θ-Al2O3 [C2/m], vacancy of Al next to interstitial H, charge -1, spin 1/2, on the Al site with 4 O at a mean 1.77 Å, about Cs symmetry, nucleus: Al with 4 O at 1.75 to 1.80 Å, 3.13 Å from the atom with the most spin, mean of 2 alike / HSE06 / quadrupole coupling eQVzz/h of ²⁷Al: 5.79 MHz / field-gradient asymmetry η: 0.43 / net spin on the atom (in its Voronoi cell): -0.001 electrons
wurtzite AlN, germanium-zinc pair (GeAl–ZnAl), charge +1, spin 1/2, about C1 symmetry, nucleus: Al with 4 N at 1.87 to 1.90 Å, 1.9 Å from the atom with the most spin, the higher in isotropic coupling's size of 2 such / r2SCAN on HSE06 geometries / quadrupole coupling eQVzz/h of ²⁷Al: 4.35 MHz / net spin on the atom (in its Voronoi cell): -0.003 electrons